formula & space group & system & functional & remark & result \\
\hline
amorphous SiO2 (densified) & - & one H2O molecule, TS geometry at one supercell's bottleneck, ringed by 10 Si and 10 O atoms and centred 1.53 Å from the nearest atom of the empty host, with a closest H–O contact of 1.48 Å & r2SCAN+rVV10 & the glass is a bond-switching model; a lower path may be missing & harmonic wavenumber ν̃ of the highest-frequency guest mode in a rigid glass matrix 3710 cm⁻¹; 2nd highest harmonic frequency of the guest (host atoms fixed) 2960 cm⁻¹; 3rd highest harmonic normal-mode frequency of the gas species with the glass network fixed 1580 cm⁻¹; 4th highest harmonic eigenfrequency of the guest with the glass immobilised 1060 cm⁻¹; 5th highest harmonic eigenfrequency of the guest with the glass immobilised 800 cm⁻¹; 6th highest harmonic eigenfrequency of the guest with the glass immobilised 600 cm⁻¹ \\
the gas-phase ion-pair formation e⁻ + PH2Me → PH2⁻ + CH3⁺ + e⁻ & - & - & PBE0-D3(BJ)//ωB97X-D3(BJ) & not checked against measurements & minimum energy thermochemically required for the reaction at 0 K 11.81 eV \\
Al0.67Sc0.33N (wurtzite), Y content 8.33% of cation sites & - & (0001) film, in-plane biaxial strain 0%, a single quasi-random Al28Sc16Y4N48 configuration, best (lowest) unconstrained path found for reversing P in 48 f.u. & DFT-r2SCAN & not checked against measurements & switching barrier E_b 65.4 meV per formula unit \\
clean ruthenium (0001) surface & - & reaction Ru(dmbd)(CO)3 → Ru(dmbd)(CO)2* + CO* (Ru(dmbd)(CO)3 = tricarbonyl(2,3-dimethylbutadiene)ruthenium) at a full inhibitor layer of acetic acid (bound by AcOH → C2H3O2* + ½ H2; 7.6 per nm²), less one molecule per cell,, A = 1.57 nm², P = 10 Pa & transition-state theory on rev-vdW-DF2//r2SCAN+rVV10 & not checked against measurements; a higher saddle may lie on the way; from a constrained structure, not a true saddle; the inhibitors move aside, over an unknown barrier; with estimated vibrations & log10 of the first-order rate constant for reaction of the adsorbed species, in s⁻¹, at 250 °C -11.0 \\
β-Si3N4(0001) with 6.0 NH2 and 6.0 NH per nm² & - & etch step (*N)2(*NH)Si(OH) + HF(g) → (*N)(*NH)SiF(OH) + *NH (HF breaking the Si-N back bond (to *N)), 1.50 nm² cell & transition-state theory on RPBE//r2SCAN+rVV10 & r2SCAN+rVV10 missed its lab check on barriers; a higher saddle may lie on the way & decadic logarithm of the barrier-crossing frequency per vacant site in s⁻¹ from the gas at 1 Torr and 250 °C -16.4; decadic logarithm of the barrier-crossing frequency per vacant site in s⁻¹ from the gas at 1 Torr and 600 °C -8.9; decadic logarithm of the barrier-crossing rate constant in s⁻¹ from the adsorbed state at 25 °C -26.8; decadic logarithm of the barrier-crossing rate constant in s⁻¹ from the adsorbed state at 250 °C -10.0; decadic logarithm of the barrier-crossing rate constant in s⁻¹ from the adsorbed state at 600 °C -1.0 \\
As substituting for one W atom at a depth of 2.2 Å in W(110) & - & - & rev-vdW-DF2 & - & As height above the topmost atoms of the clean surface -2.17 Å; displacement Δr of As from its nominal lattice site 0.00 Å; d_min(As–W) 2.70 Å; atoms-in-molecules (AIM) charge of arsenic -0.52 e; greatest distance moved by a host atom 0.06 Å \\
bromellite (BeO) & - & Ni-for-Be substitution & DD-RSH-CAM & - & d_NN(Ni–O) at q = -1 1.93 Å; displacement of Ni from the lattice site in charge state -1 0.01 Å; d_NN(Ni–O) at q = -2 1.87 Å; displacement of Ni from the lattice site in charge state -2 0.40 Å \\
α-Al2O3 & R-3c & Rh on Al's site, net spin 2 μB at charge -2 and 1 μB at charge -3 & DFT-HSE06 & one charge is never the lowest (negative U) & (-3/-2) triple acceptor level above the valence band 7.95 eV; (-3/-2) triple acceptor level below the conduction band 0.17 eV \\
amorphous InGaZnO4 (cooled at 270 K/ps) & - & Ga atom (neighbours O at 1.78, 1.89, 2.00 and 2.02 Å; nearest metal Ga at 2.83 Å; 1.67 Å from the defect) at an O vacancy (charge +1; the missing O was bonded to 1 In and 2 Ga; nearest metals Ga at 1.5 Å, Ga at 1.7 Å, In at 2.4 Å, In at 3.4 Å and In at 3.7 Å) & DFT-r2SCAN & a learned potential made the glass; this form is never the stable one in HSE06 & N_s↑ − N_s↓ in the atom's PAW sphere 0.038 electrons; atomic p spin population (PAW sphere) 0.051 electrons; d-orbital spin population in the atom's PAW sphere 0.014 electrons \\
ZrO2:Sn (Pca2₁, Sn on 3.12% of cation sites) & - & 0 GPa, one Zr31SnO64 quasirandom supercell, spatially uniform +P to −P switching, tetragonal pathway & DFT-r2SCAN & not checked against measurements & switching barrier E_b 39.9 meV per formula unit; energy difference between the reversed and initial states at fixed dopant positions 0.1 meV per formula unit; ferroelectric polarization P_s along c, half of the total reversal 2P_s 50.3 μC cm⁻² \\
gas-phase reaction AsH2(OiPr) → AsH3 + Me2CO & - & - & CCSD(T)//PBE0-D3(BJ) & not checked against measurements & ΔH_rxn at 298 K 23.3 kJ mol⁻¹ \\
formation of the [Ni(C6H4O2)(OH)(H2O)3]⁻ anion by H⁺ release from aqueous [Ni(C6H4O2)(H2O)4] & - & ligand, in any protonation state: catecholate & r2SCAN-D4/SMD//B3LYP-D4 with no outer waters and a literature proton hydration energy & the same calculation in ωB97M-V/SMD missed its lab check; the method's mean absolute error on like measurements is 4.0 log units; a structure keeps a stray imaginary mode & −log K_a at 25 °C 14.7 \\
Ag & Fm-3m, no. 225 & Hf_Ag at the ISF on the (111) plane, referenced to the corresponding site in the bulk crystal & r2SCAN (VASP) & not checked against measurements & E_site at d = 1.2 Å from the fault center (hexagonal layer) 0.027 eV; E_site at d = 3.6 Å from the fault center (cubic layer) 0.006 eV; E_site at d = 5.9 Å from the fault center (cubic layer) 0.009 eV; E_site at d = 10.7 Å from the fault center (cubic layer) 0.002 eV \\
the gas-phase dissociative electron attachment e⁻ + PtBr2(CO)2 → PtBr2(CO)⁻ + CO & - & - & ωB97M-V//ωB97X-D3(BJ) & not checked against measurements & minimum energy thermochemically required for the reaction at 0 K -1.56 eV \\
electron ionization of gaseous SiH2(NH2) with neutral loss of SiH2 to leave NH2⁺ and 2 free electrons & - & - & PBE0-D3(BJ)//ωB97X-D3(BJ) & not checked against measurements & minimum energy thermochemically required for the reaction at 0 K 14.67 eV \\
a-GaZnO (Ga:Zn = 1:1) & - & O atom (bonded to 1 Ga and 3 Zn; 3.28 Å from the defect) at an O vacancy (charge 0; the missing O was bonded to 1 Ga and 2 Zn; nearest metals Ga at 1.4 Å, Zn at 1.6 Å, Zn at 2.2 Å, Ga at 3.1 Å and Ga at 3.5 Å) & LAK on r2SCAN geometries & such values missed their lab check; a learned potential made the glass & ¹⁷O C_Q -3.17 MHz \\
transformation of HF plus Si(OH)2(NHSiH3)2 into SiH3(NH2) plus SiF(OH)2(NHSiH3) under aqueous conditions & - & 1 molar in pure water, molecules treated as undissociated, explicit solvent omitted & LC-ωPBE-D3(BJ)/SMD//B3LYP-D4 & checked against only a few measurements; the continuum hydrates HF too weakly & ΔG of reaction (25 °C) -65.3 kJ mol⁻¹ \\
Mo(HN(CH3)2)(N(CH3)2)3(NH2) adsorbed on Mo/N-terminated β-Mo2N(001) & - & - & optB88-vdW//rev-vdW-DF2 & the same calculation in rev-vdW-DF2 missed its lab check & formation energy ΔE_f with respect to solid molybdenum and gaseous CH4, NH3 and H2 3.25 eV \\
gas-phase reaction PH2(OEt) → PH + EtOH & - & - & ωB97M-V//PBE0-D3(BJ) in PySCF & not checked against measurements & ΔH_rxn at 298 K 232.6 kJ mol⁻¹ \\
PtSi & Pnma, no. 62 & freestanding nanowire (growth direction [001], diameter 0.44 nm), 6-atom Pt3Si3 repeat unit, axial transport at 300 K & PBEsol + non-self-consistent spin-orbit coupling on rescaled r2SCAN geometries & not checked against measurements; partly reconstructed from the ideal cut; gapped, so only thermal carriers conduct and the value is very unsure & ballistic Landauer conductance 0.0140 G₀; specific ballistic conductance G_b/A 0.0072 ×10¹⁵ S/m²; per-area ballistic conductance ratio (G/A)/(G/A)_bulk 0.0185; conductivity ratio σ/σ_bulk assuming equal, constant relaxation times 0.0029 \\
Cu & Fm-3m & Pd on Cu's site at the extrinsic stacking fault on (111) & PBEsol on r2SCAN geometries & not checked against measurements & segregation energy at the site closest to the fault plane (negative = bound) 0.011 eV; segregation energy at the lowest-energy site near the fault (negative = bound) 0.005 eV \\
baddeleyite-type HfO2 & - & Hf vacancy, N↑ − N↓ equivalent to 0 μB at q = 0 and 1 μB at q = -1 & DFT-HSE06 & a lower electronic state was found; the carrier changes its orbital on the way; one vibration describes it poorly; such barriers missed their lab check, and real ones can be far lower & E_b (Marcus), electron capture, q = 0 0.03 eV \\
one Cu-for-Si substitution 2.5 Å deep in tetragonal WSi2(112) with Si termination & - & - & rev-vdW-DF2 & - & Cu height above the topmost atoms of the clean surface -2.51 Å; displacement Δr of Cu from its nominal lattice site 0.04 Å; d_min(Cu–Si) 2.33 Å; d_min(Cu–W) 2.64 Å; atoms-in-molecules (AIM) charge of copper -0.21 e; greatest distance moved by a host atom 0.40 Å \\
RuAl & Pm-3m & under a constant hydrostatic pressure of 4 GPa, in shear on (110) along [001], other stresses relaxed, stress and strain counted from the hydrostatic state & DFT-r2SCAN & run without spin, though a magnetic state lies lower at the highest stress; past the first instability in r2SCAN & strain enthalpy at 21% shear strain 208.5 meV per atom; strain enthalpy at 24.5% shear strain 264.4 meV per atom; strain enthalpy at 28% shear strain 319.1 meV per atom; strain enthalpy at 31.5% shear strain 372.6 meV per atom \\
reaction of adsorbed AlH(CH3)2I with adsorbed TiI3 to give adsorbed Ti(CH3)I3 and adsorbed AlH(CH3)I on Al-terminated γ-TiAl(110) & - & - & r2SCAN+rVV10//rev-vdW-DF2 & the same calculation in rev-vdW-DF2 missed its lab check; an adsorbate has partly split; the energy of spin polarization is rev-vdW-DF2's; only an estimate, as no saddle converged; the slab's lower magnetic state isn't used & E_TS − E_IS, with the reactants adsorbed separately as the initial state 0.20 eV \\
O vacancy with added 2 F near the interface of amorphous SiO2 on amorphous InGaZnO4 (model 2) & - & a-InGaZnO4 side of interface 1, d = 6.6 Å & DFT-r2SCAN & one site in one model; not checked against measurements & F binding energy, positive when bound, referenced to 2 separate F_i 7.0 Å into a-InGaZnO4, E_F at the CBM of a-InGaZnO4 3.40 eV \\
CCCHCHCCO(a) → CCHCHCC(a) + CO(a) on the molybdenum (111) surface & - & - & r2SCAN+rVV10//rev-vdW-DF2 & not checked against measurements & ΔE_r (each adsorbed species calculated separately) 0.60 eV \\
third transition state in the aqueous cleavage of the Si-N bond of Si(NH2)3-NHSiH3 (a cluster model of silicon nitride) by F⁻ with NH4⁺ & - & 3 further explicit waters, etchant at 1 mol/L, its parts already together, associative path; at this point: Si-N breaks & B3LYP-D4/C-PCM & - & Si–N distance to the leaving group 2.558 Å; imaginary frequency magnitude 94 cm⁻¹ \\
Ni & Fm-3m, no. 225 & interstitial Cl atom, FM, at 1 bar Cl2, compound formation neglected & PBEsol on rescaled RPBE geometries & not checked against measurements & log₁₀ c_eq (dissolved Cl atoms per host atom, T = 100 °C) -64.0; log₁₀ c_eq (dissolved Cl atoms per host atom, T = 400 °C) -37.7; log₁₀ c_eq (dissolved Cl atoms per host atom, T = 800 °C) -25.4 \\
Si(100)-(2×1):H with one H per dimer atom & - & tricarbonyl(1,3-cyclohexadiene)ruthenium adsorbed, surface cell area 1.18 nm² & optB88-vdW//r2SCAN+rVV10 & not checked against measurements & non-dissociative adsorption energy (negative if bound) -0.65 eV \\
formation of the SiO⁺/OH⁻ ion pair in electron collisions with free SiO(OH) molecules & - & - & CCSD(T)//ωB97X-D3(BJ) & not checked against measurements & minimum energy thermochemically required for the reaction at 0 K 12.33 eV \\
a shorted capacitor of tetragonal (P4mm) PbTiO3 (001) between SrO-ended SrRuO3(001) electrodes & - & 21 cation planes thick, ending in TiO2, cubic perovskite SrRuO3 strained to fit the film, abrupt single-domain model & r2SCAN+rVV10 & not checked against measurements & ε_zz at the film center (relative to bulk at the same in-plane lattice) -3.8 %; bulk ⟨Δz⟩ (mean out-of-plane polar cation–anion offset) 0.41 Å \\